DFT results

formula; symmetry; case; theory; result
Gd₂US₅(100) surface; Pnma; terminated by a half-occupied layer of S over U; r2SCAN meta-GGA; "site-projected magnetic moment of the outermost U atoms 1.88 Bohr magnetons; site-projected magnetic moment of the outermost Gd atoms 6.98 Bohr magnetons"
MnSb2O6; P-31m; (10-12) surface, ending in O over Sb; r²SCAN+U; site-projected magnetic moment of the outermost Mn atoms 4.15 Bohr magnetons